Simulation summary

bare (-111)-oriented monoclinic HfO2 surface, one impact of a neutral 25 eV Ar atom, θ = 55°, impact parameters 1.80 Å to Hf at 1.2 Å below the top and 1.58 Å to O at 0.4 Å below the top, T = 0 K, depth z positive into the slab from the highest host atom, z < 0 above it by r2SCAN molecular dynamics (remark: one trajectory, not a mean) => potential energy gained by the system at time 36.8 fs 4.42 eV, potential energy gained by the system at time 43.3 fs 4.80 eV, potential energy gained by the system at time 63.8 fs 9.66 eV, potential energy gained by the system at time 89.1 fs 11.74 eV, potential energy gained by the system at time 112.7 fs 12.10 eV, potential energy gained by the system at time 147 fs 10.72 eV
initially clean Mo(110) with 1.2 S atoms added per nm², recoil ejection of S from the surface, outermost S atom with 4 S-Mo bonds to the surface, recoil along the outward surface normal, 0.84 nm² cell, 0 K by r2SCAN molecular dynamics (remark: this method missed its lab check on differences between elements' cohesive energies) => threshold recoil energy 6.58 eV, recoil threshold energy normalised by the frozen-atom removal energy 1.04
interstitial H near the interface of HfO2 on Si(001), 0.6 Å into the amorphous HfO2 from interface 2, the lower (001) face of Si against HfO2, bonded to 1 O at charge +1, bonded to 1 Si at charge -1 by r²SCAN (remark: one site in one model; shallow levels aren't counted) => equilibrium charge state at E_F = E_VBM of Si 1 e, q(E_F = E_C), Si -1 e
inward diffusion of F at the Si-terminated ZrSi2(021) surface, axes c < a < b, 1.6 F atoms/nm², from its most stable site up to 2.58 Å deep to that 2.58 to 5.16 Å deep by RPBE + harmonic transition-state theory on rescaled rev-vdW-DF2 geometries and vibrations (remark: not checked against measurements; the saddle leads to a state with a displaced host atom) => common logarithm of the first-order rate constant (s⁻¹) at 200 °C 4.8, common logarithm of the first-order rate constant (s⁻¹) at 300 °C 6.2, common logarithm of the first-order rate constant (s⁻¹) at 400 °C 7.2
Cu2O (Pn-3m), migration of the Ar interstitial, path: the lowest for long-range travel, charge 0 by r²SCAN (remark: an unconfirmed saddle; depends on the cell's size; not checked against measurements) => lowest eigenvalue of the saddle-point elastic dipole tensor relative to the orientation-averaged ground state (positive for lattice expansion) -14.6 eV, intermediate principal value of the saddle-point elastic dipole tensor relative to the orientation-averaged ground state (positive = expansive) -13.8 eV, max. principal value of the migration dipole tensor, transition state minus orientational average of the ground state (> 0 for expansion) -6.6 eV
wurtzite AlN (P63mc), Pt substitutional on Al, charge +1, spin 1, about C3v symmetry, nucleus: Al with 4 N at 1.87 to 1.91 Å, 2.99 Å from the atom with the most spin, mean of 3 alike by HSE => site spin magnetisation (Voronoi-cell integration) 0.001 electrons, PAW-sphere s spin population of the atom -0.001 electrons, N_p↑ − N_p↓ in the atom's PAW sphere -0.002 electrons, d-orbital spin population in the atom's PAW sphere 0.001 electrons
plasma-free ALD of Co on Co(0001) from (C5H5)Co(CO)2 with sequential O2 and CH3OH pulses, doses: 10 Pa for 2 s then 100 Pa for 10 s then 100 Pa for 10 s, with 5 s purges by a mean-field microkinetic model on RPBE//rev-vdW-DF2 (worse than guessing on published processes) (remark: this model missed its lab check; the model has no sink for the precursor's carbon, so any that stays limits growth; no sign that the precursor is stable; saturation is unsure, as dense layers rebuild the surface) => atomic layer deposition window, upper temperature (scanned 50–400 °C) 400 °C
amorphous HfO2/amorphous SiO2 heterostructure, O atom (bonded to 1 Si at 1.61 Å and 1 Hf at 2.02 Å with an angle of 149°; 3.3 Å from the defect's centre; 0.2 Å into the amorphous SiO2 from the interface) at interstitial O (charge 0; 0.3 Å into the amorphous HfO2 from the interface) in a stack by HSE06 ΔSCF (remark: atoms' shifts narrowly missed their lab check; one small model of the interface; a lower structure may be missing; includes this model's interface dipole) => O 1s binding energy shift relative to the average inside the defect-free amorphous HfO2 0.26 eV